Calculated properties

| formula | case | theory | remark | work function of the uncoated surface [eV] |
|---|---|---|---|---|
| clean Al(111) | ordered monolayer of the phosphonic acid C8H19O3P (R-PO(OH)2 → RPO3H* + ½ H2, R = octyl), areal density 4.84 nm⁻², 1-molecule supercell | rev-vdW-DF2 | not checked against measurements | 4.32 |